Simulation summary

DFT-LDA gives rock-salt aluminum phosphide (Fm-3m) a cell volume per atom of 15.7 A^3/atom.
HSE06 hybrid DFT predicts that BaCd<sub>3</sub>Se<sub>4</sub> (P6<sub>3</sub>/mmc) (in the BaCa<sub>3</sub>Se<sub>4</sub> lattice) has a mean distance to the closest neighbouring atom of 3.011 Å and an average distance from the Cd site to its 6 nearest neighbors of 2.977 Å.